Simulation summary

| Compound | Case | Theory | Remark | Result |
|---|---|---|---|---|
| slab model of the orthorhombic Pca21 HfO2 (010) surface (free-standing, 6 cation layers) | polar c axis, 1 O replaced with Cl (2 Cl per O) on each face of a 26 Å² surface cell | LDA on r²SCAN+rVV10 geometries | not checked against measurements; the bare film is only metastable | reaction energy ΔEr of the pristine film with HCl, releasing H2O, per O replaced by 2 Cl (negative if favourable) -1.730 eV |
| a free-standing (011) film of 8 cation layers cut from polar orthorhombic (Pca21) Hf0.5Zr0.5O2 | polar axis c, Hf and Zr in alternate planes, with 4 H2O taken up on each face per 37 Å² cell | r²SCAN+rVV10 | this method missed its lab check; includes the effect of the field from its faces' net charge; the bare film is only metastable | reaction energy per H2O taken up by the bare film (negative if exothermic) -1.370 eV |
| a free-standing (101) film of 8 cation layers cut from polar orthorhombic (Pca21) ZrO2 | polar axis c, with 3 × (O replaced by NH) on each face per 37 Å² cell | PBEsol on r²SCAN+rVV10 geometries | not checked against measurements; includes the effect of the field from its faces' net charge; the bare film is only metastable; it may have no barrier to the lower form; only metastable | total-energy change per substitution of NH for O on the bare film, with uptake of NH3 and release of H2O (negative when energetically favoured) 0.883 eV |